When tetragonal titanium niobium oxide (TiNb3O8) (No. 115) is calculated with DFT (r2SCAN), the maximum on-site magnetic moment is 0.54 μB, the magnetization is 0.20 T, the absolute value of the spin polarization at E_F is 82 % and the min(E_non-FM) − E_FM is 7 meV per magnetic atom.
When In8AsP7 (F-43m) is calculated with r2SCAN+rVV10, the ρ is 4.87 g/cc, the ΔE vs. competing phases is 2 meV atom⁻¹ and the cohesive energy per atom is 3.42 eV atom⁻¹.
When hexagonal KCu2ScB2S6 (No. 176) is calculated with hybrid DFT (HSE06), the static dielectric constant is 8.0.
We ran DFT (r2SCAN) on monoclinic titanium oxide (Ti5O8) (No. 8) and found that its volume is 10.8 Å3/atom.